Computed values

KSi2BS6 (P1), wavelength: 1550 by crystal optics for second-harmonic generation (r2SCAN's bands, shifted to HSE06's gap) → Poynting-vector walk-off ρ (optimal PM direction, λ = 1550 nm) 1.0 °, birefringence at 1550 nm 0.053, shortest phase-matching SHG output wavelength 578 nm